- tetragonal zinc(II) oxide (space group P4_2/mnm, #136), temperature: 300: Boltzmann equation in PET-MAD, on a structure that the potential relaxed and DFT didn't isotropic average of the lattice thermal conductivity κ_l at 300 K from MLP-based BTE calculations 28.67 W/m-K, κ_ph at 300 K along the most thermally conductive direction, from the BTE using a machine learning potential (MLP) 33.49 W/m-K, smallest eigenvalue of κ_lat (ML potential, phonon BTE, T = 300 K) 26.25 W/m-K, max/min LTC anisotropy at 300 K (MLIP-BTE) 1.28, Tr(κ_L)/3 of the isotope-pure crystal at 300 K from the phonon Boltzmann equation with an ML interatomic potential 30.83 W/m-K, mean ratio of phonon linewidth to phonon frequency at 300 K from the Boltzmann equation with MLIP force constants 1.41 %; vs measured: ZnO (hexagonal, P63mc): thermal conductivity 54 W/(m K) (300 K, mean over crystal axes)
- tetragonal RbTlCu2Ge2S6 (space group P4cc, #103), temperature: 300: Boltzmann equation in PET-MAD, on a structure that the potential relaxed and DFT didn't isotropic average of the lattice thermal conductivity κ_l at 300 K from MLP-based BTE calculations 0.52 W/m-K, κ_ph at 300 K along the most thermally conductive direction, from the BTE using a machine learning potential (MLP) 1.09 W/m-K, smallest eigenvalue of κ_lat (ML potential, phonon BTE, T = 300 K) 0.24 W/m-K, max/min LTC anisotropy at 300 K (MLIP-BTE) 4.61, Tr(κ_L)/3 of the isotope-pure crystal at 300 K from the phonon Boltzmann equation with an ML interatomic potential 0.52 W/m-K, mean ratio of phonon linewidth to phonon frequency at 300 K from the Boltzmann equation with MLIP force constants 5.58 %
- orthorhombic SnRuSe (space group Pmn2_1, #31), temperature: 300: Boltzmann equation in PET-MAD, on a structure that the potential relaxed and DFT didn't isotropic average of the lattice thermal conductivity κ_l at 300 K from MLP-based BTE calculations 11.65 W/m-K, κ_ph at 300 K along the most thermally conductive direction, from the BTE using a machine learning potential (MLP) 12.10 W/m-K, smallest eigenvalue of κ_lat (ML potential, phonon BTE, T = 300 K) 11.00 W/m-K, max/min LTC anisotropy at 300 K (MLIP-BTE) 1.10, Tr(κ_L)/3 of the isotope-pure crystal at 300 K from the phonon Boltzmann equation with an ML interatomic potential 12.42 W/m-K, mean ratio of phonon linewidth to phonon frequency at 300 K from the Boltzmann equation with MLIP force constants 0.53 %
- tetragonal HgZnTe2 (space group I-42d, #122), temperature: 300: Boltzmann equation in PET-MAD, on a structure that the potential relaxed and DFT didn't isotropic average of the lattice thermal conductivity κ_l at 300 K from MLP-based BTE calculations 1.62 W/m-K, κ_ph at 300 K along the most thermally conductive direction, from the BTE using a machine learning potential (MLP) 1.62 W/m-K, smallest eigenvalue of κ_lat (ML potential, phonon BTE, T = 300 K) 1.61 W/m-K, max/min LTC anisotropy at 300 K (MLIP-BTE) 1.01, Tr(κ_L)/3 of the isotope-pure crystal at 300 K from the phonon Boltzmann equation with an ML interatomic potential 1.63 W/m-K, mean ratio of phonon linewidth to phonon frequency at 300 K from the Boltzmann equation with MLIP force constants 2.78 %
- hexagonal NaTaO2 (space group P6_3/mmc, #194), temperature: 300: Boltzmann equation in PET-MAD, on a structure that the potential relaxed and DFT didn't isotropic average of the lattice thermal conductivity κ_l at 300 K from MLP-based BTE calculations 45.28 W/m-K, κ_ph at 300 K along the most thermally conductive direction, from the BTE using a machine learning potential (MLP) 63.65 W/m-K, smallest eigenvalue of κ_lat (ML potential, phonon BTE, T = 300 K) 8.55 W/m-K, max/min LTC anisotropy at 300 K (MLIP-BTE) 7.44, Tr(κ_L)/3 of the isotope-pure crystal at 300 K from the phonon Boltzmann equation with an ML interatomic potential 45.30 W/m-K, mean ratio of phonon linewidth to phonon frequency at 300 K from the Boltzmann equation with MLIP force constants 0.80 %
- tetragonal HgZnSnTe2Se2 (space group P-42_1m, #113), temperature: 300: Boltzmann equation in PET-MAD, on a structure that the potential relaxed and DFT didn't isotropic average of the lattice thermal conductivity κ_l at 300 K from MLP-based BTE calculations 1.24 W/m-K, κ_ph at 300 K along the most thermally conductive direction, from the BTE using a machine learning potential (MLP) 1.32 W/m-K, smallest eigenvalue of κ_lat (ML potential, phonon BTE, T = 300 K) 1.08 W/m-K, max/min LTC anisotropy at 300 K (MLIP-BTE) 1.22, Tr(κ_L)/3 of the isotope-pure crystal at 300 K from the phonon Boltzmann equation with an ML interatomic potential 1.25 W/m-K, mean ratio of phonon linewidth to phonon frequency at 300 K from the Boltzmann equation with MLIP force constants 2.31 %
- SrFe2O4 (space group Cmc21), temperature: 300: Boltzmann equation in PET-OMat, on a structure that the potential relaxed and DFT didn't isotropic average of the lattice thermal conductivity κ_l at 300 K from MLP-based BTE calculations 1.03 W/m-K, κ_ph at 300 K along the most thermally conductive direction, from the BTE using a machine learning potential (MLP) 1.11 W/m-K, smallest eigenvalue of κ_lat (ML potential, phonon BTE, T = 300 K) 0.97 W/m-K, max/min LTC anisotropy at 300 K (MLIP-BTE) 1.14, Tr(κ_L)/3 of the isotope-pure crystal at 300 K from the phonon Boltzmann equation with an ML interatomic potential 1.03 W/m-K, mean ratio of phonon linewidth to phonon frequency at 300 K from the Boltzmann equation with MLIP force constants 7.22 %
- La3Al5O12 garnet, temperature: 300: Boltzmann equation in PET-MAD, on a structure that the potential relaxed and DFT didn't isotropic average of the lattice thermal conductivity κ_l at 300 K from MLP-based BTE calculations 7.91 W/m-K, κ_ph at 300 K along the most thermally conductive direction, from the BTE using a machine learning potential (MLP) 7.91 W/m-K, smallest eigenvalue of κ_lat (ML potential, phonon BTE, T = 300 K) 7.91 W/m-K, max/min LTC anisotropy at 300 K (MLIP-BTE) 1.00, Tr(κ_L)/3 of the isotope-pure crystal at 300 K from the phonon Boltzmann equation with an ML interatomic potential 7.91 W/m-K, mean ratio of phonon linewidth to phonon frequency at 300 K from the Boltzmann equation with MLIP force constants 1.43 %
- cubic Lu3CrO6 (space group Ia-3, #206), temperature: 300: Boltzmann equation in PET-OMat, on a structure that the potential relaxed and DFT didn't isotropic average of the lattice thermal conductivity κ_l at 300 K from MLP-based BTE calculations 9.63 W/m-K, κ_ph at 300 K along the most thermally conductive direction, from the BTE using a machine learning potential (MLP) 9.63 W/m-K, smallest eigenvalue of κ_lat (ML potential, phonon BTE, T = 300 K) 9.63 W/m-K, max/min LTC anisotropy at 300 K (MLIP-BTE) 1.00, Tr(κ_L)/3 of the isotope-pure crystal at 300 K from the phonon Boltzmann equation with an ML interatomic potential 9.63 W/m-K, mean ratio of phonon linewidth to phonon frequency at 300 K from the Boltzmann equation with MLIP force constants 1.46 %
- tetragonal CsZnAlAs2 (space group I-4m2, #119), temperature: 300: Boltzmann equation in PET-MAD, on a structure that the potential relaxed and DFT didn't isotropic average of the lattice thermal conductivity κ_l at 300 K from MLP-based BTE calculations 1.74 W/m-K, κ_ph at 300 K along the most thermally conductive direction, from the BTE using a machine learning potential (MLP) 2.25 W/m-K, smallest eigenvalue of κ_lat (ML potential, phonon BTE, T = 300 K) 0.72 W/m-K, max/min LTC anisotropy at 300 K (MLIP-BTE) 3.10, Tr(κ_L)/3 of the isotope-pure crystal at 300 K from the phonon Boltzmann equation with an ML interatomic potential 1.75 W/m-K, mean ratio of phonon linewidth to phonon frequency at 300 K from the Boltzmann equation with MLIP force constants 3.59 %
- LiBC (space group P-6m2), temperature: 300: Boltzmann equation in PET-MAD, on a structure that the potential relaxed and DFT didn't isotropic average of the lattice thermal conductivity κ_l at 300 K from MLP-based BTE calculations 77.86 W/m-K, κ_ph at 300 K along the most thermally conductive direction, from the BTE using a machine learning potential (MLP) 105.64 W/m-K, smallest eigenvalue of κ_lat (ML potential, phonon BTE, T = 300 K) 22.30 W/m-K, max/min LTC anisotropy at 300 K (MLIP-BTE) 4.74, Tr(κ_L)/3 of the isotope-pure crystal at 300 K from the phonon Boltzmann equation with an ML interatomic potential 85.72 W/m-K, mean ratio of phonon linewidth to phonon frequency at 300 K from the Boltzmann equation with MLIP force constants 0.99 %
- monoclinic magnesium molybdate (space group P2_1/c, #14), temperature: 300: Boltzmann equation in PET-MAD, on a structure that the potential relaxed and DFT didn't isotropic average of the lattice thermal conductivity κ_l at 300 K from MLP-based BTE calculations 0.86 W/m-K, κ_ph at 300 K along the most thermally conductive direction, from the BTE using a machine learning potential (MLP) 0.92 W/m-K, smallest eigenvalue of κ_lat (ML potential, phonon BTE, T = 300 K) 0.79 W/m-K, max/min LTC anisotropy at 300 K (MLIP-BTE) 1.16, Tr(κ_L)/3 of the isotope-pure crystal at 300 K from the phonon Boltzmann equation with an ML interatomic potential 0.87 W/m-K, mean ratio of phonon linewidth to phonon frequency at 300 K from the Boltzmann equation with MLIP force constants 7.51 %
- tetragonal Zn2PdO3 (space group P-4m2, #115), temperature: 300: Boltzmann equation in PET-MAD, on a structure that the potential relaxed and DFT didn't isotropic average of the lattice thermal conductivity κ_l at 300 K from MLP-based BTE calculations 29.57 W/m-K, κ_ph at 300 K along the most thermally conductive direction, from the BTE using a machine learning potential (MLP) 34.17 W/m-K, smallest eigenvalue of κ_lat (ML potential, phonon BTE, T = 300 K) 20.38 W/m-K, max/min LTC anisotropy at 300 K (MLIP-BTE) 1.68, Tr(κ_L)/3 of the isotope-pure crystal at 300 K from the phonon Boltzmann equation with an ML interatomic potential 32.29 W/m-K, mean ratio of phonon linewidth to phonon frequency at 300 K from the Boltzmann equation with MLIP force constants 0.59 %
- tetragonal CuBeO2 (space group P4_2/mmc, #131), temperature: 300: Boltzmann equation in PET-OMat, on a structure that the potential relaxed and DFT didn't isotropic average of the lattice thermal conductivity κ_l at 300 K from MLP-based BTE calculations 58.18 W/m-K, κ_ph at 300 K along the most thermally conductive direction, from the BTE using a machine learning potential (MLP) 66.07 W/m-K, smallest eigenvalue of κ_lat (ML potential, phonon BTE, T = 300 K) 42.41 W/m-K, max/min LTC anisotropy at 300 K (MLIP-BTE) 1.56, Tr(κ_L)/3 of the isotope-pure crystal at 300 K from the phonon Boltzmann equation with an ML interatomic potential 61.21 W/m-K, mean ratio of phonon linewidth to phonon frequency at 300 K from the Boltzmann equation with MLIP force constants 0.50 %
- hexagonal LaNb3O6 (space group P-62m, #189), temperature: 300: Boltzmann equation in PET-MAD, on a structure that the potential relaxed and DFT didn't isotropic average of the lattice thermal conductivity κ_l at 300 K from MLP-based BTE calculations 25.14 W/m-K, κ_ph at 300 K along the most thermally conductive direction, from the BTE using a machine learning potential (MLP) 31.74 W/m-K, smallest eigenvalue of κ_lat (ML potential, phonon BTE, T = 300 K) 11.93 W/m-K, max/min LTC anisotropy at 300 K (MLIP-BTE) 2.66, Tr(κ_L)/3 of the isotope-pure crystal at 300 K from the phonon Boltzmann equation with an ML interatomic potential 25.17 W/m-K, mean ratio of phonon linewidth to phonon frequency at 300 K from the Boltzmann equation with MLIP force constants 0.49 %
- tetragonal CuHg2GaTe4 (space group I-42m, #121), temperature: 300: Boltzmann equation in PET-MAD, on a structure that the potential relaxed and DFT didn't isotropic average of the lattice thermal conductivity κ_l at 300 K from MLP-based BTE calculations 1.43 W/m-K, κ_ph at 300 K along the most thermally conductive direction, from the BTE using a machine learning potential (MLP) 1.62 W/m-K, smallest eigenvalue of κ_lat (ML potential, phonon BTE, T = 300 K) 1.05 W/m-K, max/min LTC anisotropy at 300 K (MLIP-BTE) 1.54, Tr(κ_L)/3 of the isotope-pure crystal at 300 K from the phonon Boltzmann equation with an ML interatomic potential 1.44 W/m-K, mean ratio of phonon linewidth to phonon frequency at 300 K from the Boltzmann equation with MLIP force constants 4.12 %